a-InZnO (In:Zn = 2:1), In atom (bonded to 6 O; 2.95 Å from the defect) at interstitial H (charge -1; as a hydroxyl; nearest metals In at 2.4 Å, In at 2.5 Å, In at 2.6 Å, Zn at 2.6 Å and In at 2.9 Å); LAK on r²SCAN geometries (remark: such values missed their lab check, which had only other elements; a learned potential made the glass; the structure isn't a minimum in HSE06; it may ionize in a larger cell; metals trap two of the electrons, and in HSE06 such forms are almost never as stable as charge +1; includes a lasting rearrangement of the glass); C_Q(¹¹⁵In) 159 MHz
SiO2(101) surface (α-cristobalite) bearing 4.9 OH/nm² as single silanols, reaction O-H* + V(NEtMe)4 → O-V(NEtMe)3* + HNEtMe (first ligand exchange), 1.63 nm² cell; r²SCAN+rVV10 (remark: not checked against measurements; other bonds change too); ΔE_rxn from the separated reactants to the separated products -1.32 eV; E(adsorbed products) − E(separated reactants), before desorption -1.97 eV; desorption energy of the gaseous product 0.65 eV
a-InZnO (In:Zn = 1:5), 11 non-hydroxyl O atoms (those within 4 Å of the defect) at interstitial H (charge -1; as a hydroxyl; nearest metals Zn at 2.4 Å, Zn at 2.4 Å, Zn at 2.7 Å, Zn at 2.7 Å and Zn at 3.0 Å); r²SCAN (remark: not checked against measurements; a learned potential made the glass; it may ionize in a larger cell; metals trap two of the electrons, and in HSE06 such forms are almost never as stable as charge +1; includes a lasting rearrangement of the glass; without the cell's charged background, about 0.2 eV higher per unit of positive charge); average O 1s XPS binding-energy shift (initial-state approximation, referenced to the same atoms without the defect) -0.04 eV
layered hexagonal AlN alloyed with Zn and Hf (16.7% and 16.7% of the cation sublattice, respectively), flat layers imposed, clamped to the wurtzite phase's (0001) plane at +3% biaxial strain, one quasi-random Al32Zn8Hf8N48 cell; r²SCAN (remark: not checked against measurements); cell length a 3.315 Å; lattice constant c 4.459 Å
a-In–Ga–Zn–O with cation ratio In:Ga:Zn = 1:2:1, O atom (bonded to 1 In, 1 Ga and 1 Zn at 1.78 to 2.02 Å), defect-free, quenched sample 6; LAK on r²SCAN geometries (remark: such values missed their lab check; a learned potential made the glass); NQCC C_Q for ¹⁷O 5.76 MHz
bixbyite In2O3 in Ia-3, Tc on In's site, charge +2, spin 1, on the In site with 6 O at a mean 2.19 Å, about C2 symmetry, nucleus: In with 6 O at 2.12 to 2.36 Å, 3.87 Å from the atom with the most spin, mean of 2 alike; HSE06; CQ(¹¹⁵In) 234 MHz; asymmetry of the EFG tensor 0.40; Voronoi spin population of the atom 0.002 electrons; s-orbital spin population in the atom's PAW sphere 0.001 electrons; p-orbital spin population in the atom's PAW sphere 0.001 electrons; integrated d spin density inside the atomic PAW sphere 0.001 electrons
the aqueous half-reaction [CeF3(H2O)5]⁺ + e⁻ ⇌ [CeF3(H2O)4] + H2O; PBE0-D3(BJ)/SMD//B3LYP-D4 with no outer waters and a literature proton hydration energy (remark: the same calculation in ωB97M-V/SMD missed its lab check; the method's mean absolute error on like measurements is 0.38 V); standard redox potential (vs. SHE) 1.03 V
hexagonal La2O3, cobalt replacing lanthanum; r²SCAN with HSE06 band edges (remark: less sure for a partly filled d or f shell; r2SCAN misplaces the host's 4f levels; a charge may not be stable; an unsure finite-size correction; the host's gap may be too narrow; this method missed its lab check); (3-/4-) transition level above the valence band 5.10 eV; (3-/4-) transition level below the conduction band 0.19 eV
gaseous SiCl(SH), name: chloro(sulfanyl)silicon; binary-encounter-Bethe (BEB) theory on G0W0 levels//ωB97X-D3(BJ) (remark: not checked against measurements); total electron-impact ionization cross section at 70 eV 11.2 Å²; total electron-impact ionization cross section at 100 eV 10.4 Å²; total electron-impact ionization cross section at 200 eV 7.69 Å²; total electron-impact ionization cross section at 500 eV 4.27 Å²; total electron-impact ionization cross section at 1000 eV 2.53 Å²
gaseous AlH2(NEtMe2), name: (ethyldimethylamine)dihydridoaluminium; G0W0@ωB97X-D3(BJ)//ωB97X-D3(BJ) (remark: not checked against measurements); binding energy of occupied level 19, counted from the highest, with levels of like energy grouped 22.2 eV; binding energy of occupied level 20, counted from the highest, with levels of like energy grouped 23.9 eV; binding energy of occupied level 21, counted from the highest, with levels of like energy grouped 25.0 eV; binding energy of occupied level 22, counted from the highest, with levels of like energy grouped 29.8 eV
a-GaZnO (Ga:Zn = 5:1), O atom (bonded to 2 Ga and 1 Zn; 3.20 Å from the defect) (the lower in shift of 2 such) at an O vacancy (charge 0; the missing O was bonded to 2 Ga and 1 Zn; nearest metals Zn at 1.6 Å, Ga at 1.7 Å, Ga at 1.7 Å, Ga at 3.2 Å and Ga at 3.7 Å); r²SCAN (remark: not checked against measurements; a learned potential made the glass; with the core hole its sign may differ); O 1s binding energy shift without final-state effects, relative to the O average in the defect-free film -0.30 eV; O 1s binding energy shift without final-state effects, relative to the same atom in the absence of the defect -0.24 eV
ZrSiO4 in I41/amd, vacancy of O next to interstitial H, charge 0, spin 1/2, about Cs symmetry, nucleus: O with 1 Si at 1.63 Å and 2 Zr at 2.18 to 2.20 Å, 2.18 Å from the atom with the most spin; HSE06 (remark: this charge is never the stable one); principal component of A(¹⁷O) with the smallest absolute value 6.21 MHz; principal component of A(¹⁷O) with the second-largest magnitude 9.59 MHz; ¹⁷O principal hyperfine coupling constant (largest in magnitude) 12.1 MHz; core contribution to the ¹⁷O Fermi contact term -1.64 MHz
IrAl in Pm-3m, Ge on Ir's site; optB86b-vdW on r²SCAN geometries (remark: not checked against measurements); dissolution energy of Ge with elemental bulk Ge and Ir as reference states 3.16 eV
CO adsorbed on bare tetragonal SrTiO3(001), TiO2-ended, coverage 0.83 per nm², intact; RPBE-D3//r²SCAN+rVV10 (remark: its spin isn't that in which it was relaxed; the gap nearly closes, so it's sensitive to the cell and method; the real surface's reconstruction is left out; a bond of the surface opens); binding energy to the surface (negative if bound) -0.78 eV
wurtzite GaN in P63mc, Ca on Ga's site next to Sc on Ga's site, charge 0, spin 1/2, about C1 symmetry, nucleus: N with 3 Ga at 1.96 to 1.99 Å and 1 Ca at 2.25 Å, with the most spin; r²SCAN on HSE06 geometries (remark: in a test radical the isotropic part was over 25% off the all-electron value); isotropic ¹⁴N hfcc 44.0 MHz; dipolar hyperfine coupling T of ¹⁴N (A∥ = A_iso + 2T) 30.9 MHz
SiC in P6_3mc, Ni interstitial at a threading edge dislocation, 4H polytype, Burgers vector 1/3⟨11-20⟩, line along [0001], glide plane (1-100), lowest core structure found, one defect per 10.1 Å of line; dielectric-dependent r²SCAN hybrid on r²SCAN geometries (remark: the same calculation in r2SCAN missed its lab check in Si; the clean core has a lower form, which was corrected for; may not be converged with the cell's size; a better reconstructed core would probably bind less); dislocation binding energy of the defect with charge 0, positive if attractive 6.57 eV